First-principles data

Crystal  Space group  System  Theory  Remark  Result
a shorted capacitor of polar (Pca21) Hf0.5Zr0.5O2 (001) between Si-ended CoSi2(001) electrodes  -  8 cation planes thick, ordered alloy, fluorite-type CoSi2 strained to fit the film, abrupt single-domain model, polarization counted from cubic fluorite, with 1 O removed for each outermost cation at its top interface, polarized away from the top interface  LDA on r²SCAN+rVV10 geometries  not checked against measurements; the electrode is strained by up to 5.1%  Δ(E_CBM − EF) at the top interface relative to the stoichiometric termination -0.04 eV
reaction H2* + Br* → HBr* + H* on Al-terminated D023-ZrAl3(110)  -  -  RPBE//rev-vdW-DF2  not checked against measurements  ΔE_rxn (species adsorbed separately) 1.44 eV
pristine (110) facet of rutile-phase SnO₂  -  etch step CCl4(g) → CCl3 (near the surface, with no covalent bond to it) + Cl (on 1 Sn), where the CCl3 is held as a cation (CCl4 breaking its C-Cl bond), cell area 1.29 nm²  transition-state theory on HSE06-D3(BJ)//r²SCAN+rVV10  not checked against measurements; sensitive to the slab's thickness  log₁₀ of the barrier-crossing rate (s⁻¹ per free site) from the gas phase at 250 °C and 1 Torr 4.3; log₁₀ of the barrier-crossing rate (s⁻¹ per free site) from the gas phase at 600 °C and 1 Torr 3.3; log10(k/s⁻¹) for barrier crossing from the adsorbed state at 25 °C 2.9; log10(k/s⁻¹) for barrier crossing from the adsorbed state at 250 °C 7.1; log10(k/s⁻¹) for barrier crossing from the adsorbed state at 600 °C 9.3
zinc blende Si₀.₅Ge₀.₅  -  Mn interstitial, an ordered alloy, charge 0, spin 3/2, about C3v symmetry, nucleus: Si with 4 Ge at 2.40 Å, 4.59 Å from the atom with the most spin, mean of 6 alike  HSE06  the ground state is unsure; the isotropic part lacks core polarization  ²⁹Si isotropic hf coupling (Axx + Ayy + Azz)/3 3.61 MHz; A_dip(²⁹Si) (A∥ = A_iso + 2A_dip) -0.28 MHz
a free-standing (101) film of 6 cation layers cut from tetragonal (P42/nmc) Hf0.5Zr0.5O2  -  indexed on a 3.6 × 3.6 × 5.2 Å cell, Hf and Zr in alternate planes, bare, doped with 2 Ga for Hf and 1 O vacancy per 45 Å² cell, dopants in the outermost cation layer  LDA on r²SCAN+rVV10 geometries  the same calculation in r2SCAN+rVV10 missed its lab check; the doped film is only metastable; the doped film is only metastable with the dopants in the middle  Ga segregation energy relative to the film center, negative when favorable -0.474 eV per Ga
otherwise hydrogen-covered silicon (111) face  -  band of the symmetric Si-H stretch of SiH3 bonded to Si (2 modes per cell) at the reacting site after the step Si2H6(g) → SiH3* + SiH3* (at two neighbouring top atoms (bare Si and bare Si)), 1.2 nm² surface cell  PBEsol  not checked against measurements; the product may have lower forms; rough, from few k-points  IR band intensity per simulation cell (sum over both field directions parallel to the surface) 2.6 km/mol
ScAl  Pm-3m, #221  vacancy-mediated migration of Fe, substitutional on the Sc site, paired with V_Sc  optB86b-vdW on r²SCAN geometries  not checked against measurements; may not be converged with the cell's size  impurity–vacancy binding energy (positive if attractive) 0.19 eV
amorphous 4:1:1 indium-gallium-zinc oxide  -  In atom (bonded to 6 O at 2.07 to 2.48 Å), defect-free, melt-quenched sample 7  r2SCAN  such values missed their lab check, which had only other elements; a learned potential made the glass  QCC C_Q for In-115 -247 MHz; η (EFG) 0.88
reaction SiH2I2* → SiH2I* + I* on Ni-terminated δ-Ni2Si(100) (axes b < a < c) precovered with 5.7 I per nm²  -  supercell area of 1.05 nm²  RPBE//rev-vdW-DF2  a lower path, on which other bonds change too, may exist  transition-state energy referenced to the vapour-phase reactant 1.93 eV; ΔΔE_TS (covered − clean, each vs. gas phase) 3.01 eV
the aqueous cleavage of the Si-O bond of Si(OH)2F-OSiH3 (a cluster model of SiO2) by H3PO4  -  1 further explicit water, etchant at 1 mol/L, associative path  ωB97M-V/SMD//B3LYP-D4  this method missed its lab check; in ωB97M-V/SMD it lies below a neighboring minimum, so is no barrier from that side  G(TS3, Si-O breaking) − ΣG(isolated reactants) at 25 °C 52.2 kJ mol⁻¹
amorphous Ga-Zn mixed oxide with a molar Ga-to-Zn ratio of 1:5  -  O atom (bonded to 5 Zn at 1.95 to 2.21 Å), defect-free, melt-quenched sample 3  r2SCAN  such values missed their lab check; a learned potential made the glass  electric quadrupole coupling constant C_Q of the O-17 nucleus 3.25 MHz; η (EFG) 0.54
the reaction N2H4* → NH2NH* + H* on Rh(111) precovered with 2.5 Me-amd per nm²  -  1.57 nm² cell, Me-amd: N,N'-dimethylacetamidinate  optB88-vdW//rev-vdW-DF2  the same calculation in rev-vdW-DF2 missed its lab check on clean surfaces' barriers  Ea from the adsorbed reactant 0.86 eV; transition-state energy relative to the separately adsorbed products 1.13 eV